DFT results

AlIn2O6Sc (#146) / DFT (PBEsol) / mixing enthalpy with respect to R3c ScInO3 and R3c AlInO3 6.685 meV/atom